First-principles data

vdW-DF2 gives the (1 1 0) facet of Mg<sub>4</sub>AgGa<sub>5</sub> (P4/mmm) (8.4 Å film) (remark: doubtful: it includes the strain energy of another functional's geometry) a surface formation energy of 0.34 J m⁻².
r²SCAN gives neutral interstitial Ge in YAlGe<sub>2</sub>O<sub>7</sub> (C2) (33-atom cell, from the pure elements) a formation energy E<sub>f</sub> of 4.35 eV.
r²SCAN predicts that a two-dimensional (2D) nanosheet of UO<sub>2</sub>Br has a maximum local spin moment of 0.863 μB.
HISS gives the (1 0 0) facet of KNa<sub>2</sub>CrO<sub>4</sub> (I-42m) (8.6 Å film) a maximum local spin moment of 0.866 μB.